First-principles data

Ta2NbW (space group P4/mmm) by r2SCAN meta-GGA => spectral width of the hyperbolic regime 0.00 eV, mean imaginary part of the interband dielectric function from 800 to 2500 nm 21